First-principles data

monoclinic Ga2Sn3Br8 (C2/m, #12) by r2SCAN+rVV10 → atomic volume 33.9 A^3/atom
hexagonal Sc6IrSb2 (P-62m, #189) by r²SCAN → atomic volume 22.4 A^3/atom